Simulation summary

formula & space group & method & excess of the least direct gap over the band gap by HSE06 with spin-orbit coupling [eV] & narrowing of HSE06's band gap by spin-orbit coupling [eV] \\
\hline
BaMg$_2$N$_2$ & P$\bar{3}$m1 & HSE06 with spin-orbit coupling & 0.35 & 0.01 \\
CsPb$_2$BiSe$_2$S$_2$ & R$\bar{3}$m & HSE06 with spin-orbit coupling & 0.02 & 0.55 \\